## interstitial O in amorphous In-Ga oxide (In:Ga = 1:1), at a site where it rests at charge 0 as a peroxide ion, with O bonded to Ga at 1.90 Å, In at 2.18 Å, In at 2.53 Å, and O bonded to In at 2.13 Å, In at 2.43 Å
HISS results
remark: a learned potential made the glass; not checked against measurements, and a related check on crystals missed; a single hole may be bound too weakly; one site in one model; a lower form of another sort isn't counted
correlation energy U: -1.31 eV

## sapphire (aluminum oxide), O-site C complexed with Al-site Mg (C_O–Mg_Al), charge -1, spin 1, about C1 symmetry, nucleus: O with 3 Al at 1.81 to 1.99 Å and 1 Mg at 2.08 Å, 2.65 Å from the atom with the most spin
HSE06 results
¹⁷O isotropic hyperfine coupling constant: -16.2 MHz
anisotropic part b of the ¹⁷O hyperfine interaction (A∥ = a_iso + 2b): -4.82 MHz
¹⁷O CQ: 2.62 MHz
electric field gradient asymmetry parameter: 0.74
Voronoi atomic spin population ρ: 0.056 electrons
site-projected net spin of s character (PAW sphere): 0.004 electrons

## β-ZrF4(100) slab, ligand transfer F* + SiBr4 → Br* + SiFBr3, which hands Br to a top Zr atom (originally bonded to 6 F), periodic surface cell, 1.54 nm² in area
r²SCAN+rVV10 results
Bader charge of the reacting F atom in the activated complex: -0.85 e
Bader charge of the reacting Si atom in the activated complex: 2.71 e
Bader charge of the reacting Br atom in the activated complex: -0.57 e

## tetragonal STO, Ti-site Cr (Cr_Ti), charge +1, spin 1/2, about C1 symmetry, nucleus: Cr with 6 O at 1.75 to 2.11 Å, part of the defect and with the most spin
r²SCAN on HSE06 geometries results
remark: transition-metal guests' couplings missed their lab check; some of the distortion may be the host's own; the orbital term is left out, and may be large; in a test radical the isotropic part was over 25% off the all-electron value
⁵³Cr dipolar hyperfine coupling A_dip (A∥ = A_iso + 2A_dip): 23.9 MHz

## AlCTa2 in P63/mmc, vacancy-mediated migration of Hf, from substitutional Hf on the Al sublattice plus an Al vacancy, the most stable pair having Hf on an Ta site
r2SCAN results
remark: not checked against measurements; the host rearranges differently round the pair and the lone vacancy
Eb(solute–vacancy), with Eb > 0 for attraction: 0.21 eV

## BeO with 25% cation-site Zn doping in the layered-hexagonal (h-BN-type) phase, layers held planar, fully relaxed, single Be36Zn12O48 SQS
PBEsol results
remark: the same calculation in HSE06 missed its lab check
calculated band gap (counting any defect levels): 3.41 eV

## initially bare TiN(100), then modified (N replaced by 2 O: 2.8 per nm²), recoil ejection of TiO3 from the surface, kick along the outward normal to the group TiO3 as a whole with ligands that it shared with its neighbours, which has 3 Ti-N and 8 O-Ti bonds to the surface and whose Ti lies 1.64 Å below the highest atom, 0.71 nm² cell at 0 K
PBEsol on r²SCAN geometries results
remark: not checked against measurements
E_removal (neutral TiO3 to infinite separation, unrelaxed): 16.31 eV

## amorphous Ga-Zn oxide (Ga:Zn = 2:1), O atom (neighbours Ga at 1.83 Å (which has 4 O), Ga at 1.87 Å (5 O), Zn at 1.98 Å (4 O)), defect-free, quenched sample 3
HSE06 ΔSCF on r²SCAN geometries results
remark: not checked against measurements; a learned potential made the glass
O 1s binding energy relative to the average for oxygen in the defect-free film: 0.07 eV

## hydroxylated (-111) face of monoclinic-phase ZrO2 bearing 4.5 bridging OH groups per square nanometer, F atom (bonded to C; one of 2 alike) of intact adsorbed hexafluorobutadiene, θ = 0.75 nm⁻²
PBEsol ΔSCF on r²SCAN+rVV10 geometries results
remark: its lab check passed, but had no case like this
binding energy Eb of the fluorine 1s level with respect to the vacuum level of the surface without adsorbates (calibrated to one measured line): 693.03 eV

## gaseous CrOCl2, name: dichlorooxochromium
binary-encounter-Bethe (BEB) theory on G0W0 levels//ωB97X-D3(BJ) results
remark: not checked against measurements
k_ion (Maxwellian electrons, kBT = 2 eV): 1.6e-16 m³/s
k_ion (Maxwellian electrons, kBT = 3 eV): 1.7e-15 m³/s
k_ion (Maxwellian electrons, kBT = 5 eV): 1.3e-14 m³/s
k_ion (Maxwellian electrons, kBT = 10 eV): 7.2e-14 m³/s

## ordered Hf0.5Zr0.5O2 in Pc, Hf-site Y complexed with an O vacancy (Y_Hf–V_O), polar orthorhombic phase, Hf and Zr in alternate (001) planes, charge 0, spin 1/2, on the O site with 2 Hf and 1 Zr at a mean 2.11 Å, about C1 symmetry, nucleus: Hf with 6 O at 2.02 to 2.22 Å, 3.6 Å from the atom with the most spin
PBEsol on HSE06 geometries results
Voronoi atomic spin population ρ: 0.141 electrons

## bare Ir(111), reaction NH2* → NH* + H* (ligand's decomposition on a metal; following NH3 → NH2* + H), 1.02 nm² cell
transition-state theory on RPBE//r²SCAN+rVV10 results
remark: not checked against measurements
log₁₀ of the first-order rate constant for barrier crossing at 100 °C, in s⁻¹: -0.7
log₁₀ of the first-order rate constant for barrier crossing at 200 °C, in s⁻¹: 2.3
log₁₀ of the first-order rate constant for barrier crossing at 300 °C, in s⁻¹: 4.2
log₁₀ of the first-order rate constant for barrier crossing at 400 °C, in s⁻¹: 5.6

## In2O3(111) (bixbyite, fluorinated, bridging F at 3.4 nm⁻²), surface In atom (bonded to 4 O, and to F of the adsorbate; 1.2 Å below the adsorbate-free surface's top heavy atom) beside reacted MoF6 (split into F5MoO (with O from the slab, on In) and F (on In)), θ = 0.56 nm⁻²
r²SCAN on r²SCAN+rVV10 geometries results
remark: other products may be lower
Bader charge on In in the ground state: 1.97 e
Bader charge on core-ionised In, counting the hole's positive charge: 2.41 e

## Hf0.5Zr0.5O2 in the tetragonal P42/nmc phase with 6.25% yttrium and 6.25% phosphorus substitution on the cation sublattice, fully relaxed, single Hf14Zr14Y2P2O64 SQS
r²SCAN+rVV10 results
remark: the tetragonal cell is distorted, and is tetragonal only on average
mean atomic charge of Y from Bader analysis: 2.27 e
mean atomic charge of Hf from Bader analysis: 2.73 e
mean atomic charge of Zr from Bader analysis: 2.70 e
mean atomic charge of P from Bader analysis: 3.87 e
mean atomic charge of O from Bader analysis: -1.38 e

## formation of IrH(CH3O)Cl3 from IrCl3 and CH3OH by gas-phase oxidative addition
ωB97M-V//ωB97X-D3(BJ) results
remark: this method missed its lab check on transition metals' reaction enthalpies; strong spin-orbit coupling is left out
enthalpy of reaction at 298 K: -10.0 kJ mol⁻¹
molar Gibbs energy change on reaction at 100 °C and a pressure of 1 bar: 51.5 kJ mol⁻¹
molar Gibbs energy change on reaction at 200 °C and a pressure of 1 bar: 67.9 kJ mol⁻¹
molar Gibbs energy change on reaction at 300 °C and a pressure of 1 bar: 83.9 kJ mol⁻¹
molar Gibbs energy change on reaction at 400 °C and a pressure of 1 bar: 99.6 kJ mol⁻¹

## zircon (ZrSiO4), Zr-site Ru (Ru_Zr)
r2SCAN results
remark: this charge state isn't settled
closest ruthenium–oxygen distance, charge state -2: 2.11 Å
Δr(Ru) from the lattice site, q = -2: 0.48 Å